At the HSE06-D3(BJ)//r2SCAN+rVV10 level, the etch step (*Si)3Si(OH) + HF(g) + H2O(g) → (*Si)2SiF(OH) + *SiH + H2O(g) (HF breaking the Si-Si back bond, with H2O as the proton's relay) on silicon (111) with a full monolayer of OH, one on each top-layer atom (lateral cell size: 1.15 nm²) (remark: r2SCAN+rVV10 missed its lab check on barriers; a higher saddle may lie on the way) shows an intrinsic activation barrier (referenced to the adsorbed reactants) of 2.18 eV, a barrier height relative to the separated reactants of 0.55 eV and a reverse barrier from the adsorbed products of 1.66 eV.

According to r2SCAN+rVV10, O3 adsorbed on Pt(111), with a quarter layer of O in fcc hollows (2×2) (coverage 0.94 per nm², intact) (remark: at best metastable, as a reacted form is lower in r2SCAN+rVV10; a bond of the surface opens) has a min. d(O–Pt), adsorbate O to surface Pt of 2.01 Å and a maximum change in O–O bond length upon adsorption of 0.131 Å.

According to r2SCAN+rVV10, OH adsorbed on the bare a-Al2O3 surface (a = amorphous) (undissociated, 0.90 molecules/nm²) (remark: not checked against measurements; one small patch, and a learned potential made the glass; a bond of the surface opens) has an E_ads (negative for stable adsorption) of -2.26 eV.

At the HISS level, a native nitrogen interstitial (N_i) in AlN (aluminium nitride) (total spin moment of 1 μB in the -2 charge state and 0 μB in the -3 charge state) (remark: one charge is never the lowest (negative U); such barriers missed their lab check, and real ones can be far lower) shows a height of the crossing point above the initial-state minimum in the configuration coordinate diagram, electron capture at q = -2 of 0.00 eV, a ΔE_b for e⁻ capture (Marcus), initial charge state -2 of 0.01 eV and a Marcus hole-capture barrier, q = -3 of 1.18 eV.

At the PBE0-D3(BJ) on r2SCAN+rVV10 geometries level, the reaction Zn-O + H2S → Zn-SH + H-O of one molecule with one Zn-O bond in a-InGaZnO4 (at one 2 Å bond picked for a low transition state, with the attacked Zn bonded to 4 O, and the leaving O to 1 Ga, 2 Zn and 1 In at angles of 111°, 120° and 122° to the bond) (remark: a learned potential made the glass) shows a theoretical E_g(Γ) before the molecule arrives of 3.24 eV and a theoretical band gap E_g of the simulation cell (Γ point, pre-reactive complex) of 3.20 eV.

According to r2SCAN+rVV10//rev-vdW-DF2, SiH2CH3 on the Si-terminated CoSi2(111) surface with a precoverage of 3.4 EtCp per nm² (periodic surface cell of 1.49 square nanometres) (remark: the same calculation in rev-vdW-DF2 missed its lab check on clean surfaces; the layer has a lower arrangement that the search missed; the clean surface's cell may differ in width) has a weakening of adsorption relative to the clean surface (positive if weaker) of 0.41 eV.

According to rev-vdW-DF2//r2SCAN+rVV10, the reaction O-Sn(NMe2)3* + H2O → O-Sn(NMe2)2(OH)* + HNMe2 (co-reactant's ligand exchange; following O-H* + Sn(NMe2)4 → O-Sn(NMe2)3* + HNMe2; the grafted Sn is bonded to two O of the surface) on hydroxylated monoclinic HfO2(-111) with 2.3×10¹⁴ cm⁻² terminal and 2.3×10¹⁴ cm⁻² bridging OH groups (1.31 nm² simulation cell) (remark: not checked against measurements) has an adsorption energy before reaction (negative if bound) of -1.19 eV, an E(separated products) − E(separated reactants) of -0.38 eV, a reaction energy from separated reactants to adsorbed products, before desorption of -0.77 eV and a desorption energy of the gas-phase product of 0.38 eV.

According to HSE06 on r2SCAN geometries, an O atom (bonded to 1 Ga and 2 Zn at 1.80 to 1.92 Å) in amorphous mixed oxide of indium, gallium and zinc in the atomic proportions 2:1:3 (quenched sample no. 7, free of defects) (remark: such values missed their lab check; a learned potential made the glass) has a nuclear quadrupole coupling constant C_Q of ¹⁷O of 5.37 MHz.

At the harmonic transition-state theory on r2SCAN+rVV10//rev-vdW-DF2 level, Si2Cl6* → SiCl2SiCl3* + Cl* on Si-terminated C54-TiSi2(111) with preadsorbed C6H6 at 1.7 nm⁻² (periodic surface cell of 1.82 square nanometres) (remark: the same calculation in rev-vdW-DF2 missed its lab check on clean surfaces' barriers; may be too fast, as any rise to the separated fragments isn't counted) shows a log10 of the forward rate constant in s⁻¹ at 200 °C of 8.0, a log10 of the forward rate constant in s⁻¹ at 300 °C of 8.8, a log10 of the forward rate constant in s⁻¹ at 400 °C of 9.3 and a log10 of the unblocked reaction probability per gas-surface encounter at 300 °C (no blocking by the layer) of -2.8.

According to r2SCAN, an O atom (bonded to 3 In and 1 Zn; 1.78 Å from the defect) at interstitial H (charge -1; as a hydroxyl; nearest metals Zn at 2.4 Å, In at 2.6 Å, In at 2.7 Å, Zn at 2.8 Å and In at 2.9 Å) in a-In-Zn-O (cation ratio In:Zn = 2:1) (remark: such values missed their lab check; a learned potential made the glass; it may ionize in a larger cell; metals trap two of the electrons, and in HSE06 such forms are almost never as stable as charge +1; includes a lasting rearrangement of the glass) has a nuclear quadrupole coupling constant C_Q of ¹⁷O of 1.71 MHz and an asymmetry parameter η of the electric field gradient tensor of 0.84.

At the r2SCAN level, W substituting for Al at the Σ9 (221)[1-10] symmetric tilt grain boundary in CsCl-type NiAl (substituting for Al 0.2 Å from the boundary plane, one solute atom per 0.74 nm²) (remark: not checked against measurements) shows an energy of the segregated solute minus that of the solute on a substitutional site in bulk NiAl of -0.33 eV.

At the DD-PBE0 on HSE06 geometries level, Ti on Hf's site next to a vacancy of O in HfSiO4 (I41/amd) (charge -2, spin 1, about Cs symmetry, nucleus: Si with 4 O at 1.58 to 1.65 Å, 3.16 Å from the atom with the most spin) (remark: the isotropic part lacks core polarization) shows an isotropic hyperfine interaction with the ²⁹Si nucleus of -5.88 MHz and an anisotropic ²⁹Si hyperfine constant b (A∥ = a + 2b) of -0.48 MHz.

According to HSE06, Ti on Mg's site next to a vacancy of O in MgO (Fm-3m) (in its lowest form at each charge) (remark: the supercell may bias an open shell's anisotropy; not checked against measurements) has a minimum principal component of the elastic dipole tensor for q = 0 (positive = expansive) of 3.6 eV, a second-largest principal component of the elastic dipole tensor for charge state 0 (positive if the defect expands the lattice) of 5.1 eV and a largest eigenvalue of the defect force-dipole tensor at charge 0 (positive when the defect expands the lattice) of 5.1 eV.

At the HSE06 on r2SCAN geometries level, an In atom (bonded to 5 O; 3.63 Å from the defect) at interstitial H (charge -1; as a hydroxyl; nearest metals In at 2.6 Å, In at 3.0 Å, In at 3.0 Å, In at 3.3 Å and In at 3.3 Å) in amorphous In-Zn oxide (In:Zn = 5:1) (remark: such values missed their lab check, which had only other elements; a learned potential made the glass; the structure isn't a minimum in HSE06; it may ionize in a larger cell; metals trap two of the electrons, and in HSE06 such forms are almost never as stable as charge +1; includes a lasting rearrangement of the glass) shows a ¹¹⁵In quadrupolar coupling constant C_Q of 233 MHz.

At the RPBE on rescaled r2SCAN geometries level, a free-standing [0001] nanowire (d = 0.46 nm) of Ta2N (tantalum heminitride) (P-3m1) (wire stoichiometry Ta4N2, 6 atoms in the 1D unit cell) shows a max. site magnetic moment of 0.09 μB, a minimum local magnetic moment (negative if antiparallel to the largest) of 0.00 μB and a net magnetic moment per 6-atom cell (sum of atomic moments) of 0.22 μB.

According to ωB97X-D3(BJ), the gas-phase silylation reaction NiCl2 + Si2Cl6 → Ni(SiCl3)Cl + SiCl4 (remark: an atom bridges the metal and another atom in the product) has a Ni-Si bond length in the first product (bond formed by the reaction) of 2.06 Å, a MBO(Ni–Si) for the new bond in the first product of 1.08 and a first product's Hirshfeld charge on nickel of 0.05 e.

At the optB88-vdW//rev-vdW-DF2 level, adsorbed H atom on the (211) surface of Ir precovered with 2.2 CF3C(O)CHC(O)CF3 per nm² (1.82 nm² cell, hfac: hexafluoroacetylacetonate) (remark: the same calculation in rev-vdW-DF2 missed its lab check on clean surfaces) shows a formation energy E_f with respect to gaseous H2 of -0.52 eV.

According to r2SCAN on HSE06 geometries, W on Hf's site next to interstitial H in HfZrO4 (Pc) (polar orthorhombic phase, Hf and Zr in alternate (001) planes, charge -1, spin 1, about C1 symmetry, nucleus: Hf with 7 O at 2.04 to 2.28 Å, 3.34 Å from the atom with the most spin) has a net spin within the atom's Voronoi cell of 0.008 electrons.

At the r2SCAN+rVV10 level, Mg/W co-substituted AlN in the layered hexagonal phase, kept flat, with cation-site fractions of 37.5% and 12.5%, respectively (0 GPa, Al24Mg18W6N48 quasirandom supercell, single configuration) shows an effective coordination number of N of 4.3 and an average bond length of N of 1.991 Å.

At the B3LYP-D4/C-PCM with no outer waters level, Pt(NH2OH)(OH)(H2O)2⁺ (aq) (square planar, singlet, ligand bound by 1 amine N, protonated at O on N; ligand, in any protonation state: hydroxylamine) shows a highest vibrational wavenumber in the harmonic approximation of 3780 cm-1.

At the r2SCAN level, a Si vacancy with added 2 H near the interface of amorphous SiO2 on amorphous InGaZnO4 (1.8 Å into the amorphous SiO2 from interface 1) (remark: one site in one model; includes a wider rearrangement of the stack; not checked against measurements) shows an energy change on passivation, atoms exchanged with H2 molecules, Fermi level at midgap of amorphous InGaZnO4 (negative if exothermic) of -4.36 eV.

At the detailed balance with unit sticking on optB88-vdW//rev-vdW-DF2 level, N2 adsorbed on Al/Cu-terminated η2-CuAl(001) (axes b < c < a) (remark: the same calculation in rev-vdW-DF2 missed its lab check on binding energies) shows a log10 k_des(200 °C) in s⁻¹ of 12.6, a log10 k_des(300 °C) in s⁻¹ of 12.9 and a log10 k_des(400 °C) in s⁻¹ of 13.1.

At the PBEsol ΔSCF on r2SCAN+rVV10 geometries level, a Hf atom (bonded to 4 O, and to Ru of the surface) of intact adsorbed Hf(OiPr)4 on bare Ru(0001) surface (θ = 0.63 nm⁻²) (remark: not checked against measurements; less sure for a transition metal in a compound) shows a core-level Hf 4f7/2 binding-energy shift (relative to Hf bonded to 4 O in gaseous Hf(OiPr)4, after adding the adsorbate-free surface's work function) of -0.82 eV.

At the HSE06-D3(BJ)//r2SCAN+rVV10 level, the reaction Ga* + 3 F* + Ga(NMe2)3(g) → GaF2(NMe2)(g) + GaF(NMe2)2(g) at the added Ga atom (originally bonded to 6 F) on GaF3(01-12) with one added GaF3 unit (2.01 nm² cell) (remark: r2SCAN+rVV10 missed its lab check on which materials etch) shows an overall ΔE per removed atom of 1.99 eV.

According to binary-encounter-Bethe (BEB) theory on G0W0 levels//ωB97X-D3(BJ), gaseous CF3CH2I (name: 1,1,1-trifluoro-2-iodoethane) (remark: not checked against measurements) has a 100 eV total electron ionisation (EI) cross-section of 12.0 Å², a 200 eV total electron ionisation (EI) cross-section of 10.0 Å², a 500 eV total electron ionisation (EI) cross-section of 6.17 Å² and a 1000 eV total electron ionisation (EI) cross-section of 3.82 Å².

According to rev-vdW-DF2, the reaction Rh(CH2CHCHCH2)(Cp)* → Rh(CH2CHCCH2)(Cp)* + H* on Rh(111) precovered with 12.7 H per nm² (periodic surface cell of 1.57 square nanometres) (remark: this method missed its lab check on clean surfaces' barriers; the barrier may be too high, as the path starts above the reactants' lowest state) has a transition-state level on the energy profile, with the gas-phase reactant as zero of -0.32 eV.

According to r2SCAN+rVV10, an m-phase (P21/c) HfO2(001) capacitor with Pt(110) top and bottom electrodes shorted together (8 cation planes thick, clamped to the polar phase's lattice, twofold axis a along the polar phase's long axis, fcc Pt strained to fit the film, abrupt single-domain model, at the narrower of its two interfaces) (remark: not checked against measurements; the electrode is strained by up to 6.2%; an electrode reconstructed) has a distance between the film's outermost cation plane and the first electrode plane of 2.65 Å, an interface-plane rumpling on the electrode side of 1.39 Å, an area-normalized Bader charge of the adjacent half-electrode of -0.50 e/nm², a mean Bader charge on the outermost oxygen atoms of the film of -1.16 e and a largest outward offset of the film's O from its terminal cation layer of 1.30 Å.

At the r2SCAN level, a Ga atom (bonded to 4 O; 3.47 Å from the defect) at interstitial H (charge +1; as a hydroxyl; nearest metals Ga at 2.4 Å, Zn at 2.5 Å, Ga at 2.6 Å, Ga at 3.0 Å and Ga at 3.1 Å) in a-Ga-Zn-O (cation ratio Ga:Zn = 2:1) (remark: such values missed their lab check; a learned potential made the glass) shows a ⁷¹Ga quadrupole coupling constant (C_Q) of -15.6 MHz and an asymmetry parameter η of the electric field gradient tensor of 0.27.

According to ωB97M-V/C-PCM//B3LYP-D4, H3PO4-promoted Si–O bond cleavage by water in the gallium silicate cluster Si(OH)3-OGa(OH)2(H2O) in aqueous solution (3 added explicit waters, c(etchant) = 1 mol/L, along the associative path) (remark: this method missed its lab check; includes the metal's uptake of water; the metal may hold too few waters; forms with a further bridge, which can be much lower, were left out) has a G(TS1) − ΣG(isolated reactants) at 25 °C (Si–O bond formation and 2 H transfers) of 47.9 kJ/mol, a free energy ΔG of the reaction intermediate referenced to infinitely separated reactants (adduct, 25 °C) of 12.0 kJ/mol and a Gibbs free energy of TS2 (Si–O bond cleavage) relative to the separated reactants at 25 °C of 30.7 kJ/mol.

According to HISS, Mg on Ti's site in tetragonal SrTiO3 (I4/mcm) (net spin 1 μB at charge -1 and 0 μB at charge -2) (remark: one charge is never the lowest (negative U); depends on the cell's size; may include a distortion of the host itself; from an extrapolated curve; such barriers missed their lab check, and real ones can be far lower) has a ΔE_b for e⁻ capture (Marcus), initial charge state -1 of 0.65 eV, a classical thermal barrier for hole capture from the 1D configuration-coordinate model, starting charge state -2 of 0.09 eV and a Marcus hole-capture barrier, q = -2 of 0.09 eV.

According to HSE06, the nitrogen–sodium complex (N_O–Na_Zn) in ZnO (zinc monoxide) (charge -1, spin 1/2, about C3v symmetry, nucleus: O with 3 Zn at 1.91 to 1.92 Å and 1 Na at 2.17 Å, 3.6 Å from the atom with the most spin, mean of 3 alike) has an isotropic hyperfine interaction with the oxygen-17 nucleus of -0.70 MHz, an anisotropic ¹⁷O hyperfine coupling constant b (A∥ = a + 2b) of -0.82 MHz, an electric quadrupole interaction constant eQV_zz/h of O-17 of 3.91 MHz, a η_Q of 0.01, a net spin within the atom's Voronoi cell of 0.003 electrons and a l = 1 component of the spin population in the atom's PAW sphere of 0.003 electrons.

According to transition-state theory on r2SCAN+rVV10, the etch step Br2(g) → Br (held as an anion, near the surface but with no covalent bond to it) + Br (on the site's own Ge and its neighbour Ge), with the surface's Ge-Ge parted (the first reaction of Br2 near the Ge-Ge back bond of (*Ge)(*GeH)2GeBr) on Ge(110) with one H on each top Ge atom (in-plane supercell area: 1.36 nm2) (remark: this method missed its lab check on barriers; a lower path may exist; another bond may react more easily) has a log10 of the reaction rate per free site (s⁻¹) from the gas at 1 Torr and 25 °C of -5.5, a log10 of the reaction rate per free site (s⁻¹) from the gas at 1 Torr and 250 °C of -2.3, a log10 of the reaction rate per free site (s⁻¹) from the gas at 1 Torr and 600 °C of -0.4, a log10 of the first-order rate constant in s⁻¹ for reaction of the adsorbed reactant at 25 °C of -0.8, a log10 of the first-order rate constant in s⁻¹ for reaction of the adsorbed reactant at 250 °C of 4.9 and a log10 of the first-order rate constant in s⁻¹ for reaction of the adsorbed reactant at 600 °C of 7.9.